Computed values

r2SCAN+U gives NiFeF6 (R32) a theoretical density of 4.06 g cm⁻³ and an energy relative to the most stable decomposition products of 26 meV atom⁻¹.
hybrid DFT (HSE06) predicts that HgTe (Pnma, #62) has a theoretical band gap of 0.87 eV. Experiment gives HgTe (F-43m) a band gap of 0.0 eV (300 K).
DFT (r2SCAN) gives Rh3Sb2S2 (I213) a formation energy per atom of -0.44 eV/atom.
an optimally tuned hybrid with spin-orbit coupling predicts that AlF4Tl (I4/mcm, #140) has a theoretical band gap of 7.18 eV.
DFT (PBE) gives BeCeSi (P63/mmc, #194) a theoretical density of 5.32 g cm⁻³, an energy relative to the most stable decomposition products of -72 meV atom⁻¹, a cohesive energy Ec of 4.76 eV/atom and a total density of states (TDOS) at EF of 1.32 per eV per atom.
DFT (r2SCAN) predicts that AuCa3N (Pm-3m, #221) has a theoretical band gap of 0.00 eV.
DFT (PBE) gives K2NbO6Sb (Fm-3m, #225) a formation energy per atom of -2.01 eV/atom.
HSEsol predicts that Ba3Ge2O4Te3 (R3m, #160) has a V/N of 25.5 Å^3/atom.
r2SCAN+rVV10 predicts that AlCuLi4Se4 (P21, #4) has a formation energy per atom of -1.14 eV/atom.
DFT (r2SCAN) predicts that Al5RhY3 (R-3m, #166) has a formation energy per atom of -0.70 eV/atom.
DFT (PBE) gives LiLaAs2 (P4/nmm) a theoretical density of 5.56 g cm⁻³, an energy relative to the most stable decomposition products of 1 meV atom⁻¹, a cohesive energy Ec of 3.99 eV/atom and a total density of states (TDOS) at EF of 0.20 per eV per atom.
hybrid DFT (HSE06) gives orthorhombic-I ZrO2 (Pbca) a magnetic moment per atom of 0.00 μB/atom.